Relaxed structures from a DFT study of these cases:
- bulk polar (Pca21) Hf0.5Zr0.5O2; ordered alloy, stress-free
- bulk bcc Mo; stress-free
- a shorted capacitor of polar (Pca21) Hf0.5Zr0.5O2 (001) between Mo(110) electrodes; 8 cation planes thick, ordered alloy, bcc Mo strained to fit the film, abrupt single-domain model

They can include metastable forms, forms that only their symmetry keeps from distorting, and reference structures, such as a clean host or a free molecule. Many lattices were held, and may come from another functional. Learned potentials proposed many of the starting structures, and made any amorphous part.

A periodic stack of film and electrode (24 Hf, 44 Mo, 96 O, 11 Pt and 24 Zr atoms), relaxed in r2SCAN+rVV10 with its third lattice vector free:
199
Lattice="5.2453 0 0 0.0046 15.1053 0 -1.2322 -3.3322 31.4382" pbc="T T T"
Hf 5.089 9.962 0.001
Zr 2.578 2.51 0.051
Hf 5.138 4.96 0.105
O 0.788 1.573 0.568
O 3.411 5.932 0.641
O 3.409 10.986 0.647
O 0.779 11.61 0.721
O 3.459 0.917 0.757
O 0.828 6.583 0.803
O 1.444 3.934 1.136
O 4.078 3.552 1.231
O 4.043 8.542 1.163
O 1.404 9.045 1.181
O 4.04 13.579 1.201
O 1.395 14.087 1.203
Hf 0.208 2.552 2.503
Zr 2.814 4.954 2.526
Hf 0.208 7.643 2.533
Zr 2.822 10.001 2.507
Hf 0.208 12.652 2.519
Zr 2.835 -0.126 2.562
O 1.982 1.626 3.115
O 4.621 0.858 3.184
O 4.594 5.912 3.155
O 1.971 6.669 3.184
O 4.608 10.943 3.167
O 1.983 11.714 3.159
O 3.898 3.548 3.736
O 1.245 3.962 3.707
O 3.9 8.595 3.73
O 1.266 9.022 3.74
O 3.923 13.603 3.759
O 1.27 14.039 3.759
Zr 2.487 2.576 5.046
Hf -0.14 4.914 5.032
Hf -0.137 9.957 5.042
Hf -0.134 -0.122 5.063
Zr 2.489 7.62 5.056
Zr 2.485 12.651 5.074
O 3.318 0.823 5.624
O 3.335 5.87 5.641
O 3.331 10.904 5.649
O 0.697 1.622 5.652
O 0.697 6.651 5.664
O 0.699 11.687 5.675
O 4.047 3.533 6.273
O 1.4 3.975 6.258
O 4.05 8.574 6.275
O 1.4 9.008 6.276
O 4.044 13.604 6.291
O 1.4 14.043 6.294
Zr 2.831 -0.098 7.59
Hf 0.212 2.593 7.563
Zr 2.832 4.921 7.57
Hf 0.207 7.625 7.556
Zr 2.828 9.967 7.573
Hf 0.207 12.672 7.577
O 4.638 0.838 8.14
O 2.008 1.67 8.117
O 1.995 6.684 8.144
O 4.62 5.89 8.174
O 4.621 10.924 8.182
O 1.996 11.722 8.15
O 3.924 3.535 8.805
O 1.283 3.984 8.797
O 3.92 8.574 8.803
O 1.274 9.008 8.804
O 3.931 13.605 8.812
O 1.278 14.05 8.819
Hf -0.145 -0.106 10.098
Zr 2.482 2.575 10.105
Hf -0.133 4.903 10.075
Zr 2.489 7.613 10.081
Hf -0.138 9.948 10.074
Zr 2.488 12.668 10.093
O 3.276 0.779 10.568
O 0.65 1.681 10.591
O 3.32 5.854 10.646
O 0.689 6.668 10.677
O 3.317 10.888 10.662
O 0.687 11.698 10.668
O 1.386 -1.056 11.34
O 4.041 3.533 11.333
O 1.376 4 11.328
O 4.043 8.564 11.334
O 1.396 9.011 11.33
O 4.016 13.591 11.331
Zr 2.841 -0.083 12.623
Hf 0.226 2.578 12.592
Zr 2.843 4.929 12.586
Hf 0.227 7.614 12.577
Zr 2.839 9.966 12.588
Hf 0.201 12.659 12.563
O 4.736 0.722 12.926
O 2.107 1.787 12.897
O 4.672 5.847 13.139
O 2.049 6.737 13.12
O 2.013 11.736 13.124
O 4.66 10.864 13.151
O 1.263 -1.077 13.849
O 3.952 3.53 13.849
O 3.969 13.524 13.848
O 1.344 4.025 13.858
O 3.946 8.546 13.873
O 1.297 9.02 13.874
Hf -0.192 -0.08 15.024
O 3.11 0.581 15
Zr 2.481 2.512 15.021
Zr 2.441 12.681 15.049
O 0.512 1.837 15.097
Hf -0.132 4.884 15.056
Zr 2.486 7.631 15.087
Hf -0.163 9.944 15.069
O 3.27 5.795 15.479
O 0.624 6.739 15.493
O 3.214 10.818 15.49
O 0.592 11.758 15.557
O 3.893 -1.588 16.396
O 1.299 -1.019 16.401
O 3.988 3.489 16.395
O 1.325 4.031 16.417
O 1.312 9.053 16.431
O 3.987 8.556 16.46
O -0.565 0.663 17.119
O 2.118 1.728 17.138
Hf 0.247 2.435 17.328
Zr 2.856 5.001 17.436
Hf 0.242 7.488 17.444
Zr 2.829 -0.078 17.468
Zr 2.79 10.102 17.462
Hf 0.159 12.629 17.46
O -0.441 5.638 17.721
O 2.175 6.877 17.712
O -0.581 10.806 17.807
O 2.047 11.952 17.786
Pt 1.121 -0.165 19.94
Pt 4.004 -1.474 19.965
Pt 3.463 1.234 20.042
Pt 0.564 2.608 20.023
Pt 2.962 3.904 19.985
Pt 0.034 5.336 19.968
Pt 2.416 6.713 19.985
Pt -0.427 8.125 20.04
Pt 2.001 9.406 20.032
Pt 4.439 10.825 20.011
Pt 1.649 12.164 19.991
Mo 0.396 -1.736 22.092
Mo 2.736 -0.343 22.13
Mo -0.626 3.785 22.145
Mo 1.757 5.135 22.077
Mo 4.116 6.48 22.082
Mo 1.267 7.876 22.142
Mo 0.851 10.672 22.122
Mo 3.26 12.043 22.124
Mo -0.136 1.01 22.18
Mo 2.223 2.394 22.173
Mo 3.659 9.303 22.175
Mo 1.778 -2.413 24.291
Mo 4.155 -1.054 24.306
Mo 1.302 0.304 24.283
Mo 3.687 1.691 24.289
Mo 0.81 3.076 24.3
Mo 3.194 4.436 24.301
Mo 0.326 5.8 24.281
Mo 2.709 7.163 24.273
Mo -0.149 8.543 24.255
Mo 2.253 9.936 24.265
Mo -0.591 11.327 24.275
Mo 1.27 7.833 26.427
Mo 3.696 9.235 26.429
Mo 0.819 10.591 26.435
Mo 0.328 -1.732 26.494
Mo 2.714 -0.407 26.506
Mo -0.163 0.969 26.47
Mo 2.217 2.347 26.492
Mo -0.618 3.772 26.512
Mo 1.752 5.116 26.499
Mo 4.126 6.478 26.509
Mo 3.177 11.985 26.48
Mo 0.896 2.985 28.53
Mo 2.204 9.798 28.481
Mo -0.532 11.338 28.497
Mo 3.716 1.677 28.581
Mo 2.676 7.258 28.577
Mo 1.79 -2.557 28.711
Mo 4.01 -1.229 28.734
Mo 1.243 0.172 28.683
Mo 3.146 4.321 28.735
Mo 0.325 5.973 28.691
Mo -0.238 8.522 28.679
O 0.125 1.617 29.944
O 2.949 0.351 30.065
O 2.178 5.808 30.05
O -0.489 10.117 30.188
O 2.106 10.939 30.218
O -0.557 4.976 30.251
Zr 1.227 4.285 31.433
Zr 1.211 9.347 31.435
Hf 3.847 11.615 31.412

A periodic stack of film and electrode (24 Hf, 44 Mo, 96 O, 11 Pt and 24 Zr atoms), relaxed in r2SCAN+rVV10 with its third lattice vector free:
199
Lattice="5.2453 0 0 0.0046 15.1053 0 1.4898 3.6524 32.0144" pbc="T T T"
O 0.771 1.521 0.506
O 3.422 5.894 0.542
O 3.403 10.95 0.561
O 3.418 0.956 0.65
O 0.786 6.531 0.695
O 0.771 11.506 0.675
O 4.064 3.554 1.237
O 1.43 3.864 1.221
O 4.077 8.546 1.228
O 1.433 8.936 1.218
O 4.048 13.584 1.164
O 1.4 14.003 1.164
Hf 0.206 2.487 2.388
Zr 2.825 4.93 2.427
Zr 2.832 10 2.411
Hf 0.199 12.601 2.403
Zr 2.826 15 2.401
Hf 0.222 7.564 2.463
O 1.937 1.553 3.15
O 4.577 0.858 3.18
O 4.573 5.907 3.188
O 1.963 6.605 3.184
O 4.572 10.959 3.2
O 1.945 11.645 3.17
O 3.857 3.543 3.711
O 1.212 3.898 3.697
O 3.873 8.594 3.719
O 1.238 8.962 3.724
O 3.871 13.611 3.69
O 1.227 13.978 3.696
Zr 2.476 2.551 4.96
Hf 5.103 4.873 4.963
Zr 2.496 7.598 4.983
Hf 5.106 9.923 4.974
Zr 2.491 12.632 4.966
Hf 5.107 14.949 4.958
O 3.342 0.837 5.669
O 0.714 1.536 5.705
O 3.355 5.883 5.693
O 0.721 6.573 5.713
O 3.358 10.926 5.71
O 0.736 11.599 5.735
O 4.055 3.525 6.244
O 1.414 3.912 6.237
O 4.067 13.596 6.239
O 1.421 13.978 6.241
O 4.066 8.57 6.262
O 1.42 8.946 6.259
Hf 5.436 2.556 7.49
Zr 2.81 4.905 7.496
Hf 5.44 7.583 7.501
Zr 2.808 9.943 7.507
Hf 5.438 12.627 7.499
Zr 2.813 14.984 7.493
O 1.95 1.585 8.201
O 4.568 5.911 8.246
O 1.947 6.611 8.223
O 4.585 15.97 8.216
O 4.557 10.962 8.286
O 1.932 11.623 8.263
O 3.874 3.54 8.774
O 1.227 3.93 8.774
O 3.867 8.582 8.797
O 1.227 8.952 8.794
O 3.872 13.609 8.766
O 1.235 13.986 8.775
Zr 2.464 2.567 10.027
Hf 5.089 4.897 10.032
Zr 2.475 7.571 10.044
Hf 5.105 9.921 10.034
Zr 2.497 12.622 10.042
Hf 5.105 14.974 10.014
O 0.7 1.57 10.733
O 3.33 5.87 10.741
O 3.326 15.936 10.686
O 0.691 6.606 10.755
O 0.736 11.585 10.815
O 3.4 10.948 10.856
O 4.04 3.528 11.311
O 1.398 3.941 11.311
O 4.07 8.577 11.342
O 1.426 8.956 11.346
O 4.071 13.602 11.289
O 1.416 13.979 11.3
Hf 5.442 12.628 12.549
Zr 2.819 15.03 12.524
Hf 5.443 2.583 12.556
Zr 2.82 4.89 12.586
Hf 5.447 7.573 12.579
Zr 2.826 9.903 12.591
O 1.982 1.639 13.187
O 1.984 6.658 13.21
O 4.638 15.937 13.177
O 4.6 5.871 13.251
O 1.933 11.625 13.255
O 4.469 11.076 13.648
O 3.925 13.645 13.786
O 1.286 13.965 13.812
O 3.894 3.497 13.852
O 1.243 3.957 13.86
O 3.917 8.579 13.885
O 1.265 8.975 13.91
Zr 2.586 12.64 14.984
Hf 5.084 15.003 15.032
Zr 2.417 2.578 15.111
Hf 5.042 4.865 15.119
Zr 2.44 7.481 15.12
Hf 5.126 9.829 15.181
O 3.221 5.736 15.638
O 3.261 15.887 15.565
O 5.891 16.707 15.631
O 5.866 6.614 15.732
O 1.192 11.365 15.833
O 1.393 13.883 16.236
O 3.944 3.444 16.427
O 1.241 3.955 16.44
O 3.935 8.519 16.387
O 4.045 13.641 16.397
O 3.991 11.12 16.517
O 1.359 8.853 16.553
Hf 5.51 12.482 17.332
Zr 2.74 15.04 17.519
Hf 5.38 2.511 17.608
Zr 2.776 4.693 17.703
Hf 5.336 7.554 17.672
Zr 2.813 9.831 17.685
O 2.036 16.907 17.908
O 4.628 15.789 17.977
O 4.11 6.078 18.102
O 1.466 6.207 18.464
O 1.635 11.319 18.47
O 1.234 13.902 18.688
Mo 2.055 17.267 20.028
Mo 5.958 10.193 20.109
Mo 4.739 15.787 20.073
Mo 4.365 3.439 20.209
Mo 1.451 4.792 20.182
Mo 4.03 6.188 20.212
Mo 1.335 7.564 20.18
Mo 3.702 8.9 20.199
Mo 3.062 11.671 20.191
Mo 5.289 13.037 20.305
Mo 2.461 14.41 20.323
Mo 5.876 2.722 22.288
Mo 2.995 4.113 22.328
Mo 5.415 5.508 22.339
Mo 2.553 6.862 22.343
Mo 2.066 9.623 22.332
Mo 4.476 10.968 22.343
Mo 1.59 12.317 22.345
Mo 1.088 15.124 22.331
Mo 3.479 16.482 22.303
Mo 4.954 8.229 22.351
Mo 3.968 13.718 22.357
Mo 4.465 3.429 24.489
Mo 1.594 4.803 24.504
Mo 3.982 6.174 24.538
Mo 6.378 7.567 24.524
Mo 3.515 8.923 24.531
Mo 5.886 10.286 24.527
Mo 3.02 11.669 24.532
Mo 5.409 13.05 24.543
Mo 2.536 14.438 24.522
Mo 4.916 15.807 24.506
Mo 2.086 17.176 24.492
Mo 5.44 5.519 26.636
Mo 3.077 4.108 26.703
Mo 2.513 6.911 26.681
Mo 4.89 8.28 26.711
Mo 2.086 9.673 26.729
Mo 4.434 11.021 26.707
Mo 1.599 12.409 26.691
Mo 3.998 13.759 26.702
Mo 6.446 15.177 26.694
Mo 3.566 16.525 26.671
Mo 5.946 17.871 26.666
Pt 1.385 4.366 28.744
Pt 3.722 5.664 28.748
Pt 5.175 12.564 28.745
Pt 6.03 7.059 28.758
Pt 3.191 8.393 28.797
Pt 5.602 9.818 28.78
Pt 2.758 11.216 28.819
Pt 2.259 13.993 28.788
Pt 4.713 15.291 28.774
Pt 1.93 16.733 28.772
Pt 4.364 18.028 28.768
O 5.613 7.116 30.797
O 3.004 7.912 30.819
O 2.583 12.265 30.752
O 5.223 12.436 30.796
O 2.278 17.121 30.803
O 4.906 17.748 30.797
Zr 4.043 6.341 31.876
Hf 6.626 13.427 31.949
Zr 3.914 16.345 31.886
Hf 6.539 18.532 31.884
Hf 6.678 8.446 31.992
Zr 3.995 11.312 31.955
